When As4S5 in P21/m is calculated with PET-MAD-S 1.6+D3(BJ) (machine-learned potential), the wavenumber of the lowest-lying optical phonon at the Brillouin zone centre (negative if imaginary) is 34.42 cm^-1.

When Ga2CdZr in P4/mmm is calculated with PET-OMat-S (machine-learned potential), the wavenumber of the lowest-lying optical phonon at the Brillouin zone centre (negative if imaginary) is 106.0 cm^-1.